{"formula": "NaLaSn₂O₆", "sg": "I4̄2m, tetragonal", "xc": "HSE06@PBE", "calculated E_g (direct) [eV]": 3.243}